tetragonal AcTc2Si2 (I4/mmm) by linear response in PBEsol → electron-phonon coupling λ 0.62
hexagonal LiAl3 (P63/mmc) by linear response in PBEsol → electron-phonon coupling λ 0.47
cubic LiAg2Al (Fm-3m) by linear response in r²SCAN → electron-phonon coupling λ 0.30
Hf3TiC3N (Pm-3m) by linear response in PBEsol → electron-phonon coupling λ 0.37
hexagonal LaMgCu (P-62m) by linear response in PBEsol → electron-phonon coupling λ 0.74
H-phase Ti2CS by linear response in PBEsol → electron-phonon coupling λ 0.11
cubic Lu2NiPd (Fm-3m) by linear response in PBEsol → electron-phonon coupling λ 0.28
hexagonal SrAu5 (P6/mmm) by linear response in PBEsol → electron-phonon coupling λ 0.33
MAX-phase Hf2SnN by linear response in PBEsol → electron-phonon coupling λ 0.43
L12 AgAu3 by linear response in PBEsol → electron-phonon coupling λ 0.16
LaRhSi2 (Cmcm) by linear response in PBEsol → electron-phonon coupling λ 0.63
CsCl-type TiTc by linear response in PBEsol → electron-phonon coupling λ 0.41
hexagonal Th2Re3Tc (P63/mmc) by linear response in PBEsol → electron-phonon coupling λ 0.62
trigonal CaAl2Si2 (P-3m1) by linear response in PBEsol → electron-phonon coupling λ 0.20
LaAuSi (I41md) by linear response in PBEsol → electron-phonon coupling λ 0.70
orthorhombic YC4 (Cmcm) by linear response in PBEsol → electron-phonon coupling λ 0.36